Task: estimate the MACE-MPA-0 (machine-learned potential) result for Co7Ir [P-6m2].
Answer: shear modulus (VRH average) 103.8 GPa, modulus of elasticity (Hill average) 268.1 GPa, c11 371.0 GPa, c12 156.0 GPa, c13 116.4 GPa and c33 403.9 GPa